DFT results

Ta₂Co (I4/mcm)
functional: MS2
N(E) within ~0.2 eV of EF: 0.883 states/eV per atom

CuZr (Cmcm), -3% (100) biaxial strain
functional: MS2
N(E) within ~0.2 eV of EF: 1.086 states/eV per atom
average Fermi velocity: 2.473 10⁵ m/s

HfZr₂TiN₄ (C2/m)
functional: DFT-LDA
N(E) within ~0.2 eV of EF: 0.375 states/eV per atom

Fe₃Ir₃AsP₂ (Pm)
functional: DFT-LDA
N(E) within ~0.2 eV of EF: 0.574 states/eV per atom
electron spin polarization in an energy window around EF: -69.26 %
highest spin moment of any atom: 2.313 μ_B

Cd₃P₂ (P3̄m1)
functional: r2SCAN+D3(BJ)
N(E) within ~0.2 eV of EF: 0.112 states/eV per atom

B2 ScCd (Pm3̄m)
functional: DFT-LDA
N(E) within ~0.2 eV of EF: 1.122 states/eV per atom
average Fermi velocity: 3.183 10⁵ m/s

BaMgPCl (P4/nmm)
functional: SCAN
N(E) within ~0.2 eV of EF: 0.070 states/eV per atom

HfNbO4 (P-4m2), at 15 GPa
functional: GGA-PBEsol
N(E) within ~0.2 eV of EF: 0.655 states/eV per atom

CuAl₂ (I4/mmm), in the RuAl₂ lattice
functional: vdW-DF-C09
N(E) within ~0.2 eV of EF: 0.386 states/eV per atom
average Fermi velocity: 10.55 10⁵ m/s

InNaO (P4/mmm)
functional: GGA-PBEsol
N(E) within ~0.2 eV of EF: 0.218 states/eV per atom

Au2Ge (P63/mmc), on the lattice of Au2In
functional: GGA-PBEsol
N(E) within ~0.2 eV of EF: 0.307 states/eV per atom

Sc₂V₂PtCu (P4/mmm), at 4 gigapascals
functional: optB88-vdW
N(E) within ~0.2 eV of EF: 0.926 states/eV per atom

Pd₃Pt₂NiSi₃ (Pm)
functional: r²SCAN
N(E) within ~0.2 eV of EF: 0.206 states/eV per atom

Nb₂Se₃ (P2₁/m), -1.5% (001) biaxial strain
functional: SCAN
N(E) within ~0.2 eV of EF: 0.456 states/eV per atom

ZrCrN₂ (P6̄m2)
functional: WC
remark: not the ground state
N(E) within ~0.2 eV of EF: 0.461 states/eV per atom
average Fermi velocity: 4.070 10⁵ m/s
electron spin polarization in an energy window around EF: 23.75 %
highest spin moment of any atom: 2.834 μ_B

δ-WN (P-6m2), +1.2% biaxial strain in the (0001) plane
functional: r²SCAN
N(E) within ~0.2 eV of EF: 0.491 states/eV per atom
average Fermi velocity: 7.248 10⁵ m/s
strain energy per atom: 5.368 meV atom⁻¹
direction-averaged in-plane stress σip (positive for tension): 7.462 GPa